First-principles data

r2SCAN+rVV10 run on substitutional Fe–Te vacancy complex, with Fe at the Mo site, in freestanding monolayer 2H-MoTe2 (remark: such values missed their lab check) finished: transition level above valence band (-1/-2) = 1.50 eV, transition level below conduction band (-1/-2) = -0.32 eV, transition level relative to the vacuum level (-1/-2) = -3.58 eV